{"compound": "VAsO4", "space_group": "P213", "method": "r²SCAN", "density [g/cm³]": 3.58, "ΔE vs. competing phases [meV/atom]": -2, "cohesive energy [eV per atom]": 5.13}